Simulation summary

CoNi6Pd in Pmm2, orthorhombic by MACE-MPA-0 (machine-learned potential) => ΔHf 0.04 eV per atom
zinc-blende GaN in F-43m, -1.6% uniaxial strain along [110] by DFT-HSE06 => electron band mass 0.20 m0 [experiment: unstrained GaN (zincblende, F-43m): electron mass = 0.15 m_e]
Ni7Sn in P-6m2, hexagonal by BLYP (remark: doubtful: it includes the strain energy of another functional's geometry) => ΔHf 0.13 eV per atom
Cs2CeCl6 in Fm-3m by DFT (LDA) => calculated minimum vertical band gap 1.821 eV
IrNi3 in Immm, orthorhombic by vdW-DF-C09 (remark: doubtful: it includes the strain energy of another functional's geometry) => ΔHf 0.10 eV per atom
LaNaO6Zr2 in P4/mmm, tetragonal, on the lattice of NaLaPb2O6 by DFT-r2SCAN => mean NN distance 2.270 Å, average Zr-site bond length (6 nearest neighbors) 2.124 Å
Al6Cr6Mn in Immm, orthorhombic, on the lattice of MnCr6Ga6 by LDA (VWN) (remark: doubtful) => spin polarisation in the vicinity of the Fermi level 7.32 %
Co5Cr in Amm2, orthorhombic by MACE-MPA-0 (machine-learned potential) (remark: without LO-TO splitting) => top zone-centre optical mode 240 cm-1
ordered Cd0.5Mg0.5Se in Cmc21, orthorhombic by DFT-PBEsol => electron band mass 0.11 m0
Ni2Pd2Au3In2 in P1, Cm order by HSEsol+SOC => DOS within ~0.4 eV of EF 0.341 states/eV per atom
lithium gallium selenide in Ibam, orthorhombic by r2SCAN+D3(BJ) => ρ 4.436 g/cm^3, mean NN distance 2.484 Å, lattice constant c 6.145 Å [experiment: LiGaSe2 (Pna21): density = 4.24 g/cm³ (single crystal, calculated from X-ray cell)]
Ta4Ru2NiAl9 in P4mm, -3% biaxial strain in the (001) plane by DFT-PBEsol => volume per atom 14.7 Å^3/atom